Computed values

Task: estimate the TPSS result for HfZrInGa (P4mm).
Answer: formation energy -0.42 eV per atom

Q: What does PET-OMat-S (machine-learned potential) give for SnCu2SiO6 (Pmm2) (+0.75% [100]/[010] shear strain) (remark: not the ground state)?
A: The energy relative to the unstrained cell is 0.058 meV/atom and the shear stress is 0.162 GPa.

Task: estimate the MS1 result for FrNa2TaO4 (I-42m) (remark: doubtful).
Answer: hole mass (harmonic mean over directions) 1.834 m_e

Task: estimate the PET-OMat-S (machine-learned potential) result for RuCr3Ta4N4 (I4mm).
Answer: shear modulus (Hill average) 137.3 GPa, Young's modulus (Hill average) 355.9 GPa, highest zone-centre vibration of the computed cell 570.6 cm⁻¹, energy of mixing from TaCrN and TaRuN in the P4/nmm structure 16.33 meV/atom, Poisson's ratio (Hill average) 0.296 and longitudinal speed of sound in a polycrystal 6.154 km/s